Simulation summary

With r2SCAN+rVV10, we obtain for monoclinic Na3Bi2SbSe6 (space group No. 12) a theoretical density of 5.76 g cm⁻³, a signed distance to the hull of all other phases (positive above) of 9 meV/atom and an E_coh per atom of 3.10 eV atom⁻¹.
With DFT (r2SCAN), we obtain for rhombohedral MgZn2WO6 (space group No. 146) a theoretical density of 6.79 g cm⁻³, a signed distance to the hull of all other phases (positive above) of 64 meV/atom and an E_coh per atom of 5.13 eV atom⁻¹.
With DFT (r2SCAN), we obtain for trigonal La4O5Se (space group No. 164) a theoretical density of 6.42 g cm⁻³, a signed distance to the hull of all other phases (positive above) of 9 meV/atom and an E_coh per atom of 6.77 eV atom⁻¹.
With DFT (r2SCAN), we obtain for hexagonal Ta3Tl2C2 (space group No. 194) a theoretical density of 14.49 g cm⁻³, an E_coh per atom of 6.50 eV atom⁻¹ and a density of states at the Fermi energy of 0.341 per eV per atom.
With r2SCAN+rVV10, we obtain for rhombohedral Rb2Co3Ni6In6Sn5 (space group No. 160) a theoretical density of 6.70 g cm⁻³, a signed distance to the hull of all other phases (positive above) of 121 meV/atom, an E_coh per atom of 3.72 eV atom⁻¹ and a density of states at the Fermi energy of 0.48 per eV per atom.
With optB86b-vdW, we obtain for orthorhombic Ga3IO8 (space group No. 65) a theoretical density of 6.04 g cm⁻³ and a signed distance to the hull of all other phases (positive above) of 32 meV/atom.
With DFT (r2SCAN), we obtain for Ni13Pd5In6N4 (space group P4/mmm) a theoretical density of 9.67 g cm⁻³, a signed distance to the hull of all other phases (positive above) of 35 meV/atom, an E_coh per atom of 4.30 eV atom⁻¹ and a density of states at the Fermi energy of 0.44 per eV per atom.
Calculations on trigonal PtTi2O6 (space group No. 162) with DFT (r2SCAN) yield a theoretical density of 6.95 g cm⁻³, a signed distance to the hull of all other phases (positive above) of 100 meV/atom and an E_coh per atom of 5.89 eV atom⁻¹.
With DFT (r2SCAN), we obtain for TcGe2 (space group C2/m) a theoretical density of 8.43 g cm⁻³, a signed distance to the hull of all other phases (positive above) of 68 meV/atom, an E_coh per atom of 4.80 eV atom⁻¹ and a density of states at the Fermi energy of 0.37 per eV per atom.
Calculations on tetragonal Nb5Sn4 (space group No. 87) with DFT (LDA) yield a theoretical density of 8.75 g cm⁻³, a signed distance to the hull of all other phases (positive above) of 161 meV/atom and a density of states at the Fermi energy of 0.52 per eV per atom.
With r2SCAN+U, we obtain for trigonal BaMnO2 (space group No. 152) a theoretical density of 5.31 g cm⁻³ and a signed distance to the hull of all other phases (positive above) of -2 meV/atom.
With DFT (r2SCAN), we obtain for monoclinic CuGaSi2O6 (space group No. 15) a theoretical density of 4.56 g cm⁻³, a signed distance to the hull of all other phases (positive above) of 111 meV/atom and an E_coh per atom of 5.62 eV atom⁻¹.